Simulation summary

According to harmonic transition-state theory on optB88-vdW//rev-vdW-DF2, the reaction Ru(cymene)(chd)* → Ru(cymene)* + chd* on Ru(10-15) precovered with 0.6 cymene per nm² (1.69 nm² cell, chd: 1,3-cyclohexadiene, cymene: p-cymene) (remark: the same calculation in rev-vdW-DF2 missed its lab check on clean surfaces' barriers; the barrier may be far too high, as the path may not begin at the reactant's lowest pose; the layer rearranges into a higher form than its reference, and a lower one may exist; close to its periodic image, so may depend on the cell's size; the search may have missed a lower arrangement of the layer; may be too fast, as any rise to the separated fragments isn't counted) has a decadic logarithm of the reactive sticking coefficient at 300 °C in the absence of blocking by the layer of 0.0. According to LAK on r²SCAN geometries, an In atom (bonded to 3 O and 1 H; to 5 O without the defect; 1.85 Å from the defect) at an O vacancy holding one H (charge -1; as H on metal; the missing O was bonded to 1 In and 2 Ga; nearest metals Ga at 1.7 Å, In at 2.0 Å, Ga at 3.0 Å, Ga at 3.5 Å and Ga at 3.5 Å) in amorphous In-Ga oxide (In:Ga = 1:1) (remark: such values missed their lab check, which had only other elements; a learned potential made the glass; it may ionize in a larger cell; metals trap two of the electrons, and in HSE06 such forms are almost never as stable as charge +1; includes a lasting rearrangement of the glass) has a quadrupole coupling constant C_Q of ¹¹⁵In of -202 MHz. At the optB86b-vdW on r²SCAN geometries level, vacancy-mediated migration of rhenium in Nb4N3 (space group No. 139) (on Nb's site, paired with a vacancy of Nb, rich limits set by the pure elements or spontaneous vacancies, ignoring other compounds) (remark: the same calculation in r2SCAN missed its lab check; diffusion in real samples may be far faster) shows an Ea for diffusion, equilibrium cv, Nb-rich of 5.47 eV and an Ea for diffusion, equilibrium cv, N-rich of 3.46 eV. According to r2SCAN, Sc migration by the vacancy mechanism in TaN (space group P-62m) (on Ta's site, paired with a vacancy of Ta) (remark: not checked against measurements; activation energies built on it missed their lab check) has an Em in the (001) plane of 3.85 eV, an upper bound on the barrier to 3D long-range migration, Em of 4.06 eV and an energy of the highest solute–vacancy exchange transition state above the lowest-energy solute–vacancy pair of 2.53 eV. According to r²SCAN+rVV10, adsorption system of NO on hydroxylated HfO2(001) (monoclinic phase), 7.6 bridging OH nm^-2 (coverage 0.95 per nm², intact) has a Bader charge on the adsorbate (net, positive for electron loss) of -0.06 e, a shift in the local vacuum level above the surface upon adsorption of -0.11 eV and an adsorbate spin magnetic moment from Hirshfeld partitioning (absolute value) of 0.91 μB. At the transition-state theory on RPBE//r²SCAN+rVV10 level, the reaction O-H* + InMe3 → O-InMe2* + CH4 (first ligand exchange) on α-cristobalite SiO2(101) with 2.4 OTMS and 2.4 OH per nm² (1.63 nm² cell) (remark: r2SCAN+rVV10 missed its lab check on barriers) shows a log10 of the reaction rate per free site (s⁻¹) from the gas phase at 1 Torr and 100 °C of -27.3, a log10 of the reaction rate per free site (s⁻¹) from the gas phase at 1 Torr and 200 °C of -21.7, a log10 of the reaction rate per free site (s⁻¹) from the gas phase at 1 Torr and 300 °C of -18.1 and a log10 of the reaction rate per free site (s⁻¹) from the gas phase at 1 Torr and 400 °C of -15.5. At the rev-vdW-DF2//r²SCAN+rVV10 level, the ligand transfer F* + AlH(CH3)2 → H* + AlF(CH3)2, which hands H to a top Al atom (originally bonded to 4 F and 2 O) on amorphous AlOF (1.39 nm² cell) (remark: r2SCAN+rVV10 missed its lab check on barriers; a higher saddle may lie on the way; a lower path may exist; one site of one small amorphous model; the barrier may be largely the molecule's release from another site; the saddle may be that of another motion; the starting site has a lower form) shows an activation energy from the adsorbed state of 1.50 eV, a transition-state energy relative to the separated reactants of -0.18 eV and a reverse barrier height referenced to the adsorbed products of 1.26 eV. According to PW6B95-D3(BJ)//ωB97X-D3(BJ), the exit-channel complex of the gas-phase Al(C2H5)F2 + Zn(C2H5)2 → Al(C2H5)2F + Zn(C2H5)F ligand exchange (singlet) (remark: not checked against measurements) has an enthalpy at 298 K with respect to the infinitely separated reactants of -97.5 kJ/mol. At the PBEsol on HSE06 geometries level, Zr on Al's site next to Zr on Al's site in α-Al2O3 (space group R-3c) (charge +1, spin 1/2, about D3 symmetry, nucleus: Al with 6 O at 1.84 to 1.97 Å, 3.27 Å from the atom with the most spin, mean of 6 alike) shows a ²⁷Al quadrupolar coupling constant of 2.28 MHz and a Voronoi atomic spin population ρ of 0.000 electrons. According to r2SCAN, an O atom (neighbours Ga at 1.90 Å (which has 4 O), Zn at 2.02 Å (4 O), In at 2.13 Å (5 O), In at 2.32 Å (5 O); 1.67 Å from the defect) at an O vacancy (charge +2; the missing O was bonded to 2 In, 1 Ga and 1 Zn; nearest metals Ga at 1.6 Å, Zn at 2.1 Å, In at 2.6 Å, In at 2.8 Å and Zn at 3.4 Å) in a-In–Ga–Zn–O with cation ratio In:Ga:Zn = 2:1:2 (remark: not checked against measurements; a learned potential made the glass; without the cell's charged background, about 0.2 eV higher per unit of positive charge; with the core hole its sign may differ) has an O 1s binding energy shift in the initial-state approximation, relative to the O mean in the pristine film of 0.53 eV and a defect-induced initial-state shift in the O 1s binding energy of the same atom of 0.89 eV. At the HSE06 on r²SCAN geometries level, a Zn atom (bonded to 3 O; to 4 O without the defect; 2.36 Å from the defect) at an O vacancy holding two H (charge +2; as one H on metal and a hydroxyl; the missing O was bonded to 4 Zn; nearest metals Zn at 1.8 Å, Zn at 1.9 Å, Zn at 2.1 Å, Zn at 2.4 Å and Zn at 3.4 Å) in amorphous Ga-Zn-O with Ga:Zn = 1:2 (remark: such values missed their lab check; a learned potential made the glass) shows a ⁶⁷Zn quadrupolar coupling constant C_Q of 47.1 MHz. According to r²SCAN on r²SCAN+rVV10 geometries, intact adsorbed AsH3 on adsorbate-free Co (0001) facet (coverage 1.19 per nm²) (remark: at best metastable, as a reacted form is lower) has a Φ (with adsorbate) of 4.24 eV. At the HSE06 + a hydrogenic model with r²SCAN's band mass level, Na on Ge's site in Ge4Se3S (space group P-1) (an ordered alloy, on the 2i site with 1 S + 2 Se neighbours at a mean 2.53 Å) (remark: not checked against measurements) shows a transition level ε(0/−) measured from the VBM of 0.04 eV and a transition level ε(0/−) measured down from the CBM of 1.42 eV. At the r2SCAN level, an O atom (neighbours Ga at 1.85 Å (which has 4 O), Ga at 1.94 Å (5 O), Zn at 2.08 Å (4 O); 2.45 Å from the defect) at interstitial H (charge -1; as H on metal; nearest metals Ga at 1.6 Å, Zn at 1.9 Å, Ga at 3.0 Å, Ga at 3.2 Å and Ga at 3.2 Å) in amorphous Ga-Zn-O with Ga:Zn = 5:1 (remark: not checked against measurements; a learned potential made the glass; usually not the lowest form at this charge; without the cell's charged background, about 0.2 eV higher per unit of positive charge; with the core hole its sign may differ) shows an O 1s binding energy shift in the initial-state approximation, relative to the O mean in the pristine film of -0.43 eV and a defect-induced initial-state shift in the O 1s binding energy of the same atom of -0.49 eV. At the r²SCAN+rVV10 level, a neutral P atom on Sb's site in clean (110)-oriented GaSb surface (1.58 nm² cell) shows an average length of the bonds to the host lattice formed by phosphorus in the topmost atomic plane of 2.36 angstrom, an average phosphorus–host bond length (phosphorus in the second atomic layer) of 2.41 angstrom, an average phosphorus–host bond length (phosphorus in the third atomic layer) of 2.43 angstrom, a mean host–P bond length, layer 4 of 2.42 angstrom and a d_avg of the P–host bonds with P in atomic layer 6 of 2.42 angstrom. According to LAK on r²SCAN geometries, Zn2SnO4 (P4122) with Sb on 3.12% of the Zn sites (7.7×10²⁰ cm⁻³) (periodic array of neutral dopants, site beside 4 O, at the undoped r2SCAN lattice, site symmetry 2, no spin-orbit coupling) (remark: not checked against measurements) has a dopant-induced VB edge shift (host-core reference) of -0.029 eV, a Bloch spectral weight of the VB edge of 97 %, a projection of the VBM state onto Sb of 0.0 %, a dopant-induced CB edge shift (host-core reference) of 0.289 eV, a retained spectral weight at the conduction band minimum (CBM) of 76 % and a Sb-projected weight of the conduction-band edge of 6.6 %. At the LAK with a full core hole on r²SCAN geometries level, an O atom (neighbours Ga at 1.87 Å (which has 4 O), Ga at 1.92 Å (5 O), In at 2.10 Å (6 O); 2.48 Å from the defect) at an O vacancy (charge +2; the missing O was bonded to 1 In and 2 Ga; nearest metals Ga at 2.1 Å, In at 2.2 Å, Ga at 2.6 Å, Ga at 2.8 Å and In at 3.6 Å) in amorphous In-Ga oxide (In:Ga = 2:1) (1 eV broadening, energy scale calibrated to ZnO's measured peak) (remark: such values missed their lab check; a learned potential made the glass; includes a lasting rearrangement of the glass) shows an O K-edge absorption onset at a cross section of 0.25 Mb of 532.06 eV, an O K-edge XAS centroid (528–548 eV) of 538.71 eV, a 1st peak energy in O K-XANES (of 3 peaks) of 534.2 eV, an E_peak (O K-edge XAS, 2nd of 3 peaks) of 538.7 eV and an energy position of peak 3 of 3 in the O K-edge absorption spectrum of 542.0 eV. According to rev-vdW-DF2, the band of the S-C stretch of CH2 bonded to C and S (one mode per cell) at the reacting site after the step EtSH → SEt* + H* (EtSH dissociates at a bond to H) on bare Mo(110) (1.1 nm² cell) (remark: not checked against measurements; the product may have lower forms) has an out-of-plane IR intensity per cell of 0.5 km/mol. According to r²SCAN+rVV10, an O dangling bond (backed by one Hf) with added H near the interface of amorphous HfO2 on monolayer MoS2 (2.0 Å into the amorphous HfO2 from interface 1) (remark: one site in one model; shallow levels aren't counted; a lower structure may be missing) has an energetically favored charge state across the whole bandgap of monolayer (ML) MoS2 of 0.00 e. According to r2SCAN, an O atom (bonded to 2 Ga and 1 Zn; 3.28 Å from the defect) at an O vacancy holding one H (charge -1; as H on metal; the missing O was bonded to 2 Ga and 2 Zn; nearest metals Ga at 1.7 Å, Zn at 2.1 Å, Ga at 2.3 Å, Zn at 2.4 Å and Zn at 2.8 Å) in amorphous Ga-Zn oxide (Ga:Zn = 1:1) (remark: such values missed their lab check; a learned potential made the glass; it may ionize in a larger cell; metals trap two of the electrons) has a C_Q (e²qQ/h) of ¹⁷O of 4.51 MHz and a ηQ of 0.19. At the rev-vdW-DF2 with HSE06 band edges level, a C_La center in rhombohedral perovskite lanthanum aluminium oxide (with the pure elements as reservoirs) (remark: not checked against measurements) shows a defect formation enthalpy with the Fermi energy at midgap of 10.66 eV and a q minimizing the formation energy E_f(q) at EF = Eg/2 above the VBM of 1 e. At the PBEsol on r²SCAN geometries level, Ti in solid solution in zirconium boride (ZrB2) (space group No. 191) (rich limits set by the pure elements or spontaneous vacancies, ignoring other compounds) (remark: not checked against measurements; may not be converged with the cell's size; this route is in doubt) shows an activation energy for interstitial diffusion at equilibrium under Zr-rich conditions, referenced to the most stable site of 11.42 eV and an activation energy for interstitial diffusion at equilibrium under B-rich conditions, referenced to the most stable site of 14.66 eV. At the r²SCAN+rVV10 level, the etch step (*Si)2(*SiF)SiF + ClF(g) → (*Si)2SiF2 + *SiClF (ClF breaking the Si-Si dimer bond) on Si(100)(2×1) with two F atoms per dimer (one on each Si) (1.18 nm² cell) (remark: its k-points omit Γ, so the gap may be too wide) shows a highest occupied level of the slab relative to the vacuum level before reaction of -6.77 eV and a lowest unoccupied orbital energy of the initial slab on the absolute vacuum scale of -5.34 eV. According to HSE06, interstitial Fe in wurtzite BeO (space group P63mc) (remark: a lower state may be missing; a further charge may be stable; the guest may have taken a host atom's site; this method missed its lab check) has a highest stable defect charge state of 3 e. According to r²SCAN+rVV10, a 4-atom Ru cluster on monolayer MoTe2 (remark: this method missed its lab check; reactions weren't searched for, so a lower one may exist) has an energy difference E(surface bonds broken) − E(lowest intact form) of -7.20 eV. According to binary-encounter-Bethe (BEB) theory on G0W0 levels//ωB97X-D3(BJ), gaseous Mn(CO) (name: carbonylmanganese) (remark: not checked against measurements) has a peak value of the total electron ionisation cross-section Q_ion of 7.41 Å² and an electron ionization (EI) cross-section peak energy of 68 eV. At the r²SCAN+rVV10 level, the etch step CCl4(g) → CCl (on 3 Ti) + 3 Cl (each on 3 Ti) (CCl4 breaking its C-Cl bond) on Ti-terminated TiN(111) surface, free of adsorbates (0.93 nm² cell) (remark: not checked against measurements; no saddle was found; r2SCAN+rVV10's magnetism here may be an artefact) shows an activation energy from the initial state of 0.00 eV. According to r2SCAN, interstitial magnesium diffusion in titanium diboride (TiB2) (space group No. 191) has a magnesium Bader net charge in the minimum-energy state of 1.49 e, a m_Mg, lowest-energy state of 0 μB, a defect-induced volume change upon relaxation, lowest-energy state of 22.1 Å^3, a nearest magnesium-boron separation in the lowest-energy state of 1.98 angstrom and a nearest magnesium-titanium separation in the lowest-energy state of 2.45 angstrom. At the rev-vdW-DF2//r²SCAN+rVV10 level, the etch step *Mo + *NH2 + HF(g) → *Mo-F + NH3(g) (HF turning NH2 into NH3; once the site has reacted with 2 HF) on bare β-Mo2N(001) (1.44 nm² cell) (remark: not checked against measurements; a barrierless path may exist; a higher saddle may lie on the way; its electronic state is in doubt; r2SCAN+rVV10's magnetism here may be an artefact; the surface is metastable, as it has a lower form) shows an activation energy from the adsorbed state of 0.44 eV, a transition-state energy relative to the separated reactants of -0.34 eV and a reverse barrier height referenced to the adsorbed products of 1.04 eV. According to PBEsol, one Rh atom on an otherwise adsorbate-free monoclinic WO3(001) slab (unreacted with the surface) (remark: the same calculation in r2SCAN+rVV10 missed its lab check) has a binding energy relative to the free atom (positive = bound) of 3.92 eV. At the r²SCAN on HSE06 geometries level, the N_B-B_N associate in h-boron nitride (space group No. 194) (at the measured lattice, charge +1, spin 1/2, about Cs symmetry, nucleus: N with 1 N at 1.34 Å and 2 B at 1.45 to 1.54 Å, with the most spin) (remark: in a test radical the isotropic part was over 25% off the all-electron value) shows a ¹⁴N isotropic hyperfine coupling constant of 20.6 MHz and a ¹⁴N anisotropic hyperfine constant b (A∥ = a + 2b) of 18.2 MHz. At the PBE0-D3(BJ)/SMD//B3LYP-D4 with no outer waters level, the aqueous conversion of [Mg(C6H5O7)(OH)(H2O)2]²⁻ (octahedral, singlet, ligand bound by 1 alcohol OH and 2 carboxyl O, protonated at coordinated alcohol O) to [Mg(C6H5O7)(OH)(H2O)3]²⁻ (octahedral, singlet, ligand bound by 1 alcohol OH and 1 carboxyl O, protonated at coordinated alcohol O) (balanced by liquid water; ligand, in any protonation state: citrate) (remark: not checked against measurements) shows a standard Gibbs free energy change at 25 °C of 22.2 kJ/mol.